{"compound": "diamond cubic silicon", "space_group": "Fd3̄m", "system": "indium–vacancy pair, charge -1, spin 1, about D3d symmetry, nucleus: In with 6 Si at 2.83 to 2.85 Å, part of the defect, 2.83 Å from the atom with the most spin", "method": "DD-PBE0 on HSE06 geometries", "atomic spin population (Voronoi partitioning) [electrons]": 0.003}
{"compound": "4H-silicon carbide", "space_group": "P6₃mc", "system": "boron at the carbon position adjacent to nitrogen at the carbon position, 4H polytype, charge +1, spin 1/2, on the hexagonal site of C and the quasi-cubic site of C, about C1 symmetry, nucleus: Si with 3 C at 1.89 to 1.90 Å and 1 B at 1.92 Å, 1.92 Å from the atom with the most spin", "method": "HSE06", "atomic spin population (Voronoi partitioning) [electrons]": 0.003, "s-projected spin magnetization within the atom's PAW sphere [electrons]": -0.002, "PAW-sphere p spin population of the atom [electrons]": -0.004, "d-projected spin magnetization within the atom's PAW sphere [electrons]": 0.006}